* amorphous ternary oxide containing gallium and zinc in a mole ratio of 2 to 1, 24 Zn atoms, defect-free, melt-quenched sample 3: r2SCAN meta-GGA (remark: such values missed their lab check; a learned potential made the glass) average magnitude of the ⁶⁷Zn quadrupole coupling constant C_Q over all Zn atoms 23.3 MHz, mean absolute ⁶⁷Zn quadrupolar coupling constant C_Q over the 16 sites coordinated by 4 O atoms 23.9 MHz, mean absolute ⁶⁷Zn quadrupolar coupling constant C_Q over the 5 sites coordinated by 5 O atoms 19.3 MHz
* amorphous multicomponent oxide with In, Ga and Zn cations in a mole ratio of 3:2:1, 12 Zn atoms, defect-free, melt-quenched sample 4: r2SCAN meta-GGA (remark: such values missed their lab check; a learned potential made the glass) average magnitude of the ⁶⁷Zn quadrupole coupling constant C_Q over all Zn atoms 20.5 MHz, mean absolute ⁶⁷Zn quadrupolar coupling constant C_Q over the 7 sites coordinated by 4 O atoms 24.6 MHz, mean absolute ⁶⁷Zn quadrupolar coupling constant C_Q over the 5 sites coordinated by 5 O atoms 14.7 MHz